We ran r2SCAN+rVV10 on As4Se5 (P21) and found that its shear modulus is 7 GPa and its Young's modulus is 18 GPa.
When tetragonal Zn<sub>5</sub>SeS<sub>4</sub> (I-4m2, tetragonal) is calculated with HSE06+D3, the formation energy is -0.9 eV/atom.
When rhombohedral BiAsTeSe<sub>2</sub> (R3m, rhombohedral) is calculated with HSE06, the calculated least direct gap is 0.69 eV.
We ran r2SCAN on Y2Tc3Os (P63/mmc) and found that its formation energy is -0.2 eV/atom.
When tetragonal MgCd<sub>2</sub>ZnSe<sub>4</sub> (I-4, tetragonal) is calculated with phonons at Γ and the response to a field (r2SCAN+rVV10), the static permittivity, as AMSET was given it is 8.8 and the polar phonon's effective energy is 28 meV.
When orthorhombic Mn<sub>2</sub>RhGe<sub>3</sub> (Cmmm, orthorhombic) is calculated with r2SCAN, the calculated band gap is 0.0 eV.
We ran r2SCAN on L21 Co<sub>2</sub>VSi and found that its volume is 11 Å³/atom.
When tetragonal CdAs<sub>2</sub> (cadmium diarsenide) (I4<sub>1</sub>22, tetragonal) is calculated with r2SCAN+rVV10, the volume is 25 Å³/atom.
We ran r2SCAN on orthorhombic perovskite lanthanum gallate and found that its change of the mean refractive index with pressure is -0.55 10⁻³ per GPa, its largest stress-optic coefficient is 3.78 per TPa, its largest acousto-optic figure of merit for longitudinal sound is 0.61 10⁻¹⁵ s³/kg and its largest Brillouin figure n⁷p²/ρv is 7.9 10⁻⁹ m² s/kg.
When monoclinic Hg<sub>2</sub>InBi<sub>5</sub> (Cm, monoclinic) is calculated with r2SCAN+rVV10, the density is 10.77 g/cm³, the energy above competing phases is 106 meV/atom, the cohesive energy is 2.01 eV/atom and the states at Fermi level is 0.37 per eV per atom.
We ran Eliashberg theory (on r2SCAN's linear response, with PBEsol's spin-orbit correction) on rhombohedral Sr<sub>2</sub>IrAl (R3m, rhombohedral) and found that its Sommerfeld coefficient γ in r2SCAN, with any correction for spin-orbit coupling is 7.61 mJ/(mol K²), its superconducting temperature by anisotropic Eliashberg theory in r2SCAN, with any correction for spin-orbit coupling is 0.0 K, its electron-phonon coupling λ is 0.27, its superconducting temperature by isotropic Eliashberg theory is 0.0 K, its product of λ and the phonons' mean square energy in r2SCAN, with any correction for spin-orbit coupling is 66 meV² and its logarithmic mean energy of the phonons that couple in r2SCAN, with any correction for spin-orbit coupling is 9.2 meV.
We ran r2SCAN on monoclinic PbRhTe (P2<sub>1</sub>/c, monoclinic) and found that its density is 10.16 g/cm³, its energy above competing phases is -47 meV/atom, its cohesive energy is 3.91 eV/atom and its states at Fermi level is 0.15 per eV per atom.